Computed values

formula, space group, theory, remark, energy of mixing from CaAl2Ge2 and CaSn2Ge2 in the P-3m1 structure [meV/atom]
Ca2Al3SnGe4, Cm, PET-MAD-S 1.6 (machine-learned potential), doubtful: the cell and its end members may not have kept one structure, 45.74